Calculations on ruthenium at the Σ13 (510) symmetric tilt boundary about the [001] axis in fcc copper (taking the place of copper atoms, 1.02 solute atoms per square nanometre) with LDA + Landauer transport (remark: the same calculation in r2SCAN missed its lab check on pure metals' clean boundaries; what a magnetic solute adds depends strongly on the functional; the functionals differ on the solute's moment; may not be converged; its magnetic state is unsure) yield a RA of the spin-up channel alone of 0.521 fΩ m² and a spin-down specific resistance of 0.521 fΩ m². Calculations on the (44-83) twin boundary of TaN with the WC structure with LDA + Landauer transport (remark: the same calculation in r2SCAN missed its lab check on pure metals' clean boundaries; a lower structure may exist; sensitive to the cell, as the crystal has few channels; its magnetic state is unsure) yield a RA of the spin-up channel alone of 75.8 fΩ m² and a spin-down specific resistance of 75.8 fΩ m². With LDA + Landauer transport, we obtain for cobalt replacing aluminum at a Σ5 (210)[001] symmetrical tilt boundary in CsCl-structured NiAl (boundary loaded with 2.73 solute atoms per nm²) (remark: the same calculation in r2SCAN missed its lab check on pure metals' clean boundaries; what a magnetic solute adds depends strongly on the functional; the functionals differ on the solute's moment; may not be converged) a RA of the spin-up channel alone of 1.91 fΩ m² and a spin-down specific resistance of 2.05 fΩ m².